Calculated properties

InSbSe, Pb_Sb defect (site 2 of 2) in a sheet, 1 in every 12 substituted
functional: r²SCAN
remark: doubtful
electron affinity (EA): 4.79 eV

KScSe2, (11-20)-oriented film, ~14 Å thick, indexed on the ordered crystal's axes
functional: DFT-LDA
electron affinity (EA): 3.23 eV

LuScS2Br2, I_Br defect (next to 2 Lu) in a sheet, 1 in every 12 substituted
functional: GGA-PBEsol
remark: doubtful
electron affinity (EA): 4.55 eV

pyrite-type GeN2, (001) surface, film thickness 11.7 Å
functional: rev-vdW-DF2
electron affinity (EA): 4.37 eV

InSbTe2 (space group No. 166), (10-10) surface, film thickness 7.7 Å
functional: SCAN+rVV10
electron affinity (EA): 4.13 eV

ordered In0.5Al0.5Bi (space group No. 122), (110) surface, film thickness 9.3 Å
functional: vdW-DF3-opt1
electron affinity (EA): 4.03 eV

Cs3H2F (space group Immm), (001) surface, 19.6 Å film
functional: DFT-LDA
electron affinity (EA): 1.17 eV

Ti2GeO6 (space group No. 136), (001) surface, film thickness 17.6 Å
functional: HSE
electron affinity (EA): 3.88 eV